Q: What does r²SCAN+rVV10 give for the band of the O-H stretch of weakly hydrogen-bonded OH bonded to Si (the lower in wavenumber of 2 such; one mode per cell) at the reacting site before the step Hf-O-H* + AlMe3 → Hf-O-AlMe2* + CH4 (earlier: HfCl4 binds at O-H and loses Cl as HCl, then H2O replaces the grafted group's Cl with OH, releasing HCl (three times)) on OH-terminated α-cristobalite SiO₂(101) with 4.9 single Si-OH groups per nm² (cell area 1.6 nm²) (remark: such values missed their lab check in r2SCAN+rVV10)?
A: The harmonic vibrational frequency is 3683 1/cm and the ω_harm (D in place of H) is 2683 1/cm.